{"formula": "melt-quenched amorphous Si-H-N (30 at.% H and 21 at.% N, balance Si, density 2.051 g/cm³)", "xc": "r²SCAN with HSE06's shift", "remark": "a learned potential made the glass; this method failed a lab check: refractive index", "refractive index at 633 nm": 2.689}